{"formula": "single W adatom at a triangular-microfacet step edge (B step) on the (111) face of Ir", "xc": "transition-state theory on PBEsol with r²SCAN+rVV10's prefactor", "remark": "the same calculation in r2SCAN+rVV10 missed its lab check on barriers; the adatom is metastable, as it's lower once it enters or rearranges the surface; the prefactor is assumed, and may be tenfold off", "ledge-diffusion hop rate per path along the step bottom at 25 °C [s⁻¹]": 3.4e-06, "ledge-diffusion hop rate per path along the step bottom at 100 °C [s⁻¹]": 0.014, "ledge-diffusion hop rate per path along the step bottom at 250 °C [s⁻¹]": 180, "ledge-diffusion hop rate per path along the step bottom at 400 °C [s⁻¹]": 34000}
{"formula": "a single Ta adatom at an A step (with a square microfacet) of Pt(111)", "xc": "transition-state theory on PBEsol", "remark": "the same calculation in r2SCAN+rVV10 missed its lab check on barriers; the adatom is metastable, as it's lower once it enters or rearranges the surface", "ledge-diffusion hop rate per path along the step bottom at 25 °C [s⁻¹]": 3.4e-06, "ledge-diffusion hop rate per path along the step bottom at 100 °C [s⁻¹]": 0.014, "ledge-diffusion hop rate per path along the step bottom at 250 °C [s⁻¹]": 190, "ledge-diffusion hop rate per path along the step bottom at 400 °C [s⁻¹]": 37000}
{"formula": "isolated Zn adatom on Os(0001) at an A step (square microfacet)", "xc": "transition-state theory on PBEsol with r²SCAN+rVV10's prefactor", "remark": "the same calculation in r2SCAN+rVV10 missed its lab check on barriers", "ledge-diffusion hop rate per path along the step bottom at 25 °C [s⁻¹]": 490, "ledge-diffusion hop rate per path along the step bottom at 100 °C [s⁻¹]": 50000, "ledge-diffusion hop rate per path along the step bottom at 250 °C [s⁻¹]": 9.5e+06, "ledge-diffusion hop rate per path along the step bottom at 400 °C [s⁻¹]": 1.8e+08}
{"formula": "single Hf adatom at a triangular-microfacet step edge (B step) on the (0001) face of Ti", "xc": "transition-state theory on PBEsol", "remark": "the same calculation in r2SCAN+rVV10 missed its lab check on barriers; the adatom is metastable, as it's lower once it enters or rearranges the surface", "ledge-diffusion hop rate per path along the step bottom at 25 °C [s⁻¹]": 2e+06, "ledge-diffusion hop rate per path along the step bottom at 100 °C [s⁻¹]": 3.1e+07, "ledge-diffusion hop rate per path along the step bottom at 250 °C [s⁻¹]": 6.9e+08, "ledge-diffusion hop rate per path along the step bottom at 400 °C [s⁻¹]": 3.9e+09}